Calculated properties

monoclinic Ni₃Sn₄ (C2/m) was studied in derived from Eliashberg theory (on r2SCAN's linear response, with PBEsol's spin-orbit correction), where its clean-limit depairing current density equals 0.00 MA/cm².
orthorhombic Sc₃SbTe₂ (Immm) was studied in derived from Eliashberg theory (on r2SCAN's linear response, with PBEsol's spin-orbit correction), where its clean-limit depairing current density equals 1.13 MA/cm².
Within derived from Eliashberg theory (on r2SCAN's linear response, with PBEsol's spin-orbit correction), orthorhombic ordered Hf₀.₅Zr₀.₅B₂ (Pmmm) is found to have a clean-limit depairing current density of 0.00 MA/cm².
Within derived from Eliashberg theory (on r2SCAN's linear response, with PBEsol's spin-orbit correction), RbNi4Sb2 (R-3m) is found to have a clean-limit depairing current density of 0.00 MA/cm².
orthorhombic Ba₃Pd₆Tl₅ (Immm) was studied in derived from Eliashberg theory (on r2SCAN's linear response, with PBEsol's spin-orbit correction), where its clean-limit depairing current density equals 2.11 MA/cm².
rhombohedral Lu₂AsTe (R3̄m) was studied in derived from Eliashberg theory (on r2SCAN's linear response, with PBEsol's spin-orbit correction), where its clean-limit depairing current density equals 0.00 MA/cm².
Hf2ZrN (C2221) (spin-orbit: if heavy) was studied in derived from Eliashberg theory (on r2SCAN's linear response, with PBEsol's spin-orbit correction), where its clean-limit depairing current density equals 0.00 MA/cm².
Within derived from Eliashberg theory (on r2SCAN's linear response, with PBEsol's spin-orbit correction), tetragonal ScRu₄Sn₃ (I4/mmm) is found to have a clean-limit depairing current density of 0.00 MA/cm².
rhombohedral Th₂CN (R3̄m) was studied in derived from Eliashberg theory (on r2SCAN's linear response, with PBEsol's spin-orbit correction), where its clean-limit depairing current density equals 127.9 MA/cm².
cubic ordered Hf₀.₅Zr₀.₅Ru (Fm3̄m) was studied in derived from Eliashberg theory (on r2SCAN's linear response, with PBEsol's spin-orbit correction), where its clean-limit depairing current density equals 0.00 MA/cm².
Within derived from Eliashberg theory (on r2SCAN's linear response, with PBEsol's spin-orbit correction), NiSb2 (Pnnm) is found to have a clean-limit depairing current density of 0.00 MA/cm².
tetragonal Hf₂GaSb₃ (P4̄m2) was studied in derived from Eliashberg theory (on r2SCAN's linear response, with PBEsol's spin-orbit correction), where its clean-limit depairing current density equals 4.9 MA/cm².
Within derived from Eliashberg theory (on r2SCAN's linear response, with PBEsol's spin-orbit correction), PaSc3Os4 (P4/mmm) is found to have a clean-limit depairing current density of 0.00 MA/cm².
tetragonal W₂B (I4/m) was studied in derived from Eliashberg theory (on r2SCAN's linear response, with PBEsol's spin-orbit correction), where its clean-limit depairing current density equals 46.5 MA/cm².
NaCl-type ThN was studied in derived from Eliashberg theory (on r2SCAN's linear response, with PBEsol's spin-orbit correction), where its clean-limit depairing current density equals 97.2 MA/cm².